Simulation summary

the reaction CH3CH2OH* → CH3CH2O* + H* on Ru(0001) precovered with 5.9 CH3 per nm², 1.02 nm² cell by harmonic transition-state theory on rev-vdW-DF2 (remark: this method missed its lab check on clean surfaces' barriers; any barrier to entering the layer is left out) → log10 of the reaction probability per collision from the gas (300 °C, if the layer doesn't block it) -4.4